Simulation summary

* gas-phase dissociative electron attachment e⁻ + GeCl4(PMe3) → GeCl4⁻ + PMe3: PBE0-D3(BJ)//ωB97X-D3(BJ) (remark: not checked against measurements) thermodynamic threshold energy at 0 K -1.45 eV
* amorphous phase of In-Ga-Zn-O with 4:2:3 cation stoichiometry, O atom (bonded to 1 In, 2 Ga and 1 Zn; 3.23 Å from the defect) at an O vacancy (charge +2; the missing O was bonded to 2 In and 1 Ga; nearest metals In at 2.3 Å, In at 2.3 Å, Ga at 2.4 Å, Zn at 2.6 Å and Zn at 3.4 Å): HSE06 on r2SCAN geometries (remark: such values missed their lab check; a learned potential made the glass; the sign means little, as η is near 1) NQCC C_Q for ¹⁷O -2.04 MHz